Computed values

Calculations on LiRuIn2 in Fm-3m (r2SCAN structure) with DFT (r2SCAN) yield a mean Fermi velocity of 7.47 ×10⁵ m/s.
Calculations on C15 Al2Ca in Fd-3m (r2SCAN structure) with LAK yield a mean Fermi velocity of 8.83 ×10⁵ m/s.
With r2SCAN with spin–orbit coupling, we obtain for RhPb in P6/mmm, hexagonal (after r2SCAN structural relaxation) a mean Fermi velocity of 7.69 ×10⁵ m/s.
Calculations on SrGa2 in P6/mmm (r2SCAN structure) with DFT (PBEsol) yield a mean Fermi velocity of 6.23 ×10⁵ m/s.
With hybrid DFT (HSE06), we obtain for Zr2Ni2Sn in P4/mbm (r2SCAN structure) a mean Fermi velocity of 5.59 ×10⁵ m/s.
Calculations on Y<sub>3</sub>Pd<sub>2</sub>Si<sub>3</sub> in Cmcm, orthorhombic (relaxed using the r2SCAN functional, a the shortest axis and c the longest) with DFT (r2SCAN) yield a mean Fermi velocity of 4.43 ×10⁵ m/s.
With DFT (r2SCAN), we obtain for rocksalt TiC in Fm-3m, cubic (after r2SCAN structural relaxation) a mean Fermi velocity of 6.95 ×10⁵ m/s.
Calculations on Ba<sub>5</sub>Al<sub>5</sub>Pb in P-6m2, hexagonal (after r2SCAN structural relaxation) with r2SCAN with spin–orbit coupling yield a mean Fermi velocity of 4.66 ×10⁵ m/s.
With DFT (r2SCAN), we obtain for Au3Cd in Pm-3m (r2SCAN structure) a mean Fermi velocity of 13.7 ×10⁵ m/s.
Calculations on Cu2ZrIn in Fm-3m (r2SCAN structure) with DFT (PBEsol) yield a mean Fermi velocity of 6.84 ×10⁵ m/s.
Calculations on YRhIn in P-62m, hexagonal (after r2SCAN structural relaxation) with DFT (r2SCAN) yield a mean Fermi velocity of 4.25 ×10⁵ m/s.
Calculations on Sc<sub>2</sub>Rh<sub>5</sub>GaB<sub>2</sub> in P4/mbm, tetragonal (after r2SCAN structural relaxation) with r2SCAN with spin–orbit coupling yield a mean Fermi velocity of 3.85 ×10⁵ m/s.
Calculations on ScCu<sub>4</sub>Sn in F-43m, cubic (after r2SCAN structural relaxation) with LAK (remark: the lattice has imaginary phonons at 295 K in one or more functionals) yield a mean Fermi velocity of 4.11 ×10⁵ m/s.
Calculations on Pd2Be in I4/mmm (r2SCAN structure) with hybrid DFT (HSE06) yield a mean Fermi velocity of 11.5 ×10⁵ m/s.
Calculations on SrPtAs in P63/mmc (r2SCAN structure) with LAK yield a mean Fermi velocity of 7.24 ×10⁵ m/s.
Calculations on Zr2Cu in I4/mmm (r2SCAN structure) with DFT (PBEsol) (remark: the lattice has imaginary phonons at 295 K in one or more functionals) yield a mean Fermi velocity of 4.80 ×10⁵ m/s.
With LAK, we obtain for BaMg<sub>2</sub>Sn<sub>2</sub> in P4/nmm, tetragonal (after r2SCAN structural relaxation) a mean Fermi velocity of 9.44 ×10⁵ m/s.
With DFT (PBEsol), we obtain for CaPtAl in Pnma (r2SCAN structure, axes b < a < c) a mean Fermi velocity of 5.47 ×10⁵ m/s.
Calculations on Sc<sub>3</sub>Rh<sub>5</sub>B<sub>2</sub> in P4/mbm, tetragonal (after r2SCAN structural relaxation) with LAK yield a mean Fermi velocity of 4.76 ×10⁵ m/s.
With DFT (PBEsol), we obtain for Rh<sub>5</sub>Ge<sub>3</sub> in Pbam, orthorhombic (after r2SCAN structural relaxation, unit cell with c < a < b) a mean Fermi velocity of 2.44 ×10⁵ m/s.
With DFT (PBEsol), we obtain for Hf3Cu4Si2 in P-62m (r2SCAN structure) a mean Fermi velocity of 3.11 ×10⁵ m/s.
Calculations on Sr<sub>2</sub>PbGe<sub>2</sub> in Cmmm, orthorhombic (geometry optimized at the r²SCAN level, axis convention a < c < b) with DFT (r2SCAN) yield a mean Fermi velocity of 8.10 ×10⁵ m/s.
Calculations on YAuAl in Pnma (r2SCAN structure, axes b < a < c) with DFT (r2SCAN) yield a mean Fermi velocity of 4.87 ×10⁵ m/s.
Calculations on CaPd<sub>2</sub>Si<sub>2</sub> in I4/mmm, tetragonal (after r2SCAN structural relaxation) with LAK yield a mean Fermi velocity of 6.45 ×10⁵ m/s.
Calculations on BaPdSb2 in Cmcm (r2SCAN structure, axes a < c < b) with DFT (r2SCAN) (remark: without dispersion, so weakly bound layers or chains may lie too far apart) yield a mean Fermi velocity of 7.14 ×10⁵ m/s.
Calculations on hexagonal ZrP in P6<sub>3</sub>/mmc, hexagonal (after r2SCAN structural relaxation) with LAK yield a mean Fermi velocity of 5.38 ×10⁵ m/s.
Calculations on NbSiAs in P4/nmm, tetragonal (after r2SCAN structural relaxation) with r2SCAN with spin–orbit coupling yield a mean Fermi velocity of 4.39 ×10⁵ m/s.
With LAK, we obtain for Lu3Pd4 in R-3 (r2SCAN structure) a mean Fermi velocity of 5.20 ×10⁵ m/s.
Calculations on LaAl in Cmcm, orthorhombic (r²SCAN geometry, cell setting with c < b < a) with DFT (PBEsol) yield a mean Fermi velocity of 4.01 ×10⁵ m/s.
With LAK, we obtain for HfPdGe in P2<sub>1</sub>/m, monoclinic (r²SCAN meta-GGA geometry, axes labelled c, a, b from longest to shortest) a mean Fermi velocity of 3.24 ×10⁵ m/s.
Calculations on Pd<sub>5</sub>ZnP in P4/mmm, tetragonal (after r2SCAN structural relaxation) with DFT (PBEsol) yield a mean Fermi velocity of 6.03 ×10⁵ m/s.
Calculations on La<sub>2</sub>NiGa<sub>10</sub> in I4/mmm, tetragonal (after r2SCAN structural relaxation) with hybrid DFT (HSE06) yield a mean Fermi velocity of 7.80 ×10⁵ m/s.